First-principles data

Compound & Case & Theory & Remark & log10 of the rate constant of the forward reaction in s⁻¹ at 200 °C & log10 of the rate constant of the forward reaction in s⁻¹ at 300 °C & log10 of the rate constant of the forward reaction in s⁻¹ at 400 °C \\
\hline
reaction Ru(CH2CHCH2)2(cod)* → Ru(CH2CHCH2)(CH2CHCH)(cod)* + H* on Ru(0001) precovered with 1.9 CH2CHCH2 per nm² & 1.59 nm² cell, cod: 1,5-cyclooctadiene & harmonic transition-state theory on optB88-vdW//rev-vdW-DF2 & the same calculation in rev-vdW-DF2 missed its lab check on clean surfaces' barriers; may be too fast, as any rise to the separated fragments isn't counted & 11.3 & 11.6 & 11.8 \\